First-principles data

According to ωB97M-V//ωB97X-D3(BJ), gaseous Rh(hfac)(C2H4) (name: (ethylene)(hexafluoroacetylacetonato)rhodium) has a contribution of rhodium 4d atomic orbitals to the molecular orbital holding the excess electron in the relaxed anion of 86 %, a contribution of rhodium 5s atomic orbitals to the molecular orbital holding the excess electron in the relaxed anion of 9 % and an RMS radius of the excess-electron orbital in the relaxed anion of 1.2 angstrom.
According to ωB97M-V//ωB97X-D3(BJ), gaseous RhF(NH2) (name: amidofluororhodium) has a contribution of rhodium 4d atomic orbitals to the molecular orbital holding the excess electron in the relaxed anion of 50 %, a contribution of rhodium 5s atomic orbitals to the molecular orbital holding the excess electron in the relaxed anion of 39 %, a contribution of nitrogen 2p atomic orbitals to the molecular orbital holding the excess electron in the relaxed anion of 6 % and an RMS radius of the excess-electron orbital in the relaxed anion of 1.6 angstrom.
According to ωB97M-V//ωB97X-D3(BJ), gaseous RhCp(cod) (name: (1,5-cyclooctadiene)(cyclopentadienyl)rhodium) (remark: the ion is at best metastable) has a contribution of rhodium 4d atomic orbitals to the molecular orbital holding the excess electron in the relaxed anion of 51 %, a contribution of carbon 2p atomic orbitals to the molecular orbital holding the excess electron in the relaxed anion of 41 % and an RMS radius of the excess-electron orbital in the relaxed anion of 2.1 angstrom.
According to ωB97M-V//ωB97X-D3(BJ), gaseous Rh(CO)2 (name: dicarbonylrhodium) has a contribution of rhodium 4d atomic orbitals to the molecular orbital holding the excess electron in the relaxed anion of 71 %, a contribution of rhodium 5s atomic orbitals to the molecular orbital holding the excess electron in the relaxed anion of 25 % and an RMS radius of the excess-electron orbital in the relaxed anion of 1.4 angstrom.